Simulation summary

r²SCAN + harmonic transition-state theory predicts that H migration by the interstitial mechanism in Al3Sc in Pm-3m (no tunneling) (remark: not checked against measurements) has a ratio of deuterium's diffusivity to hydrogen's (100 °C) of 0.79, a ratio of deuterium's diffusivity to hydrogen's (400 °C) of 0.75 and a ratio of deuterium's diffusivity to hydrogen's (800 °C) of 0.72.
r²SCAN + harmonic transition-state theory gives H migration by the interstitial mechanism in Rh in Fm-3m (no tunneling) (remark: this method missed its lab check on activation energies) a ratio of deuterium's diffusivity to hydrogen's (100 °C) of 1.51, a ratio of deuterium's diffusivity to hydrogen's (400 °C) of 0.96 and a ratio of deuterium's diffusivity to hydrogen's (800 °C) of 0.81.
r²SCAN + harmonic transition-state theory gives diffusion of interstitial H in ZrSi2 in Cmcm (no tunneling, direction unspecified) (remark: not checked against measurements; most of the impurity would be trapped at vacancies, so a measured diffusivity would be lower) a ratio of deuterium's diffusivity to hydrogen's (100 °C) of 0.56, a ratio of deuterium's diffusivity to hydrogen's (400 °C) of 0.65 and a ratio of deuterium's diffusivity to hydrogen's (800 °C) of 0.68.
r²SCAN + harmonic transition-state theory gives H migration by the interstitial mechanism in HfC in Fm-3m (no tunneling) (remark: not checked against measurements; most of the impurity would be trapped at vacancies, so a measured diffusivity would be lower) a ratio of deuterium's diffusivity to hydrogen's (100 °C) of 0.24, a ratio of deuterium's diffusivity to hydrogen's (400 °C) of 0.45 and a ratio of deuterium's diffusivity to hydrogen's (800 °C) of 0.58.
r²SCAN + harmonic transition-state theory gives diffusion of interstitial H in NiSi in Pnma (no tunneling, direction unspecified) (remark: not checked against measurements) a ratio of deuterium's diffusivity to hydrogen's (100 °C) of 1.00, a ratio of deuterium's diffusivity to hydrogen's (400 °C) of 0.84 and a ratio of deuterium's diffusivity to hydrogen's (800 °C) of 0.77.
r²SCAN + harmonic transition-state theory predicts that H migration by the interstitial mechanism in TiSi2 in Cmcm (no tunneling, direction unspecified) (remark: not checked against measurements; most of the impurity would be trapped at vacancies, so a measured diffusivity would be lower) has a ratio of deuterium's diffusivity to hydrogen's (100 °C) of 0.59, a ratio of deuterium's diffusivity to hydrogen's (400 °C) of 0.68 and a ratio of deuterium's diffusivity to hydrogen's (800 °C) of 0.70.
r²SCAN + harmonic transition-state theory predicts that H migration by the interstitial mechanism in ScAl in Pm-3m (no tunneling) (remark: not checked against measurements) has a ratio of deuterium's diffusivity to hydrogen's (100 °C) of 1.09, a ratio of deuterium's diffusivity to hydrogen's (400 °C) of 0.86 and a ratio of deuterium's diffusivity to hydrogen's (800 °C) of 0.77.
r²SCAN + harmonic transition-state theory predicts that diffusion of interstitial H in AlV2C in P63/mmc (no tunneling, direction unspecified) (remark: not checked against measurements) has a ratio of deuterium's diffusivity to hydrogen's (100 °C) of 1.29, a ratio of deuterium's diffusivity to hydrogen's (400 °C) of 0.91 and a ratio of deuterium's diffusivity to hydrogen's (800 °C) of 0.79.
r²SCAN + harmonic transition-state theory gives H migration by the interstitial mechanism in Ta2C in P-3m1 (no tunneling, direction unspecified) (remark: not checked against measurements) a ratio of deuterium's diffusivity to hydrogen's (100 °C) of 0.86, a ratio of deuterium's diffusivity to hydrogen's (400 °C) of 0.82 and a ratio of deuterium's diffusivity to hydrogen's (800 °C) of 0.77.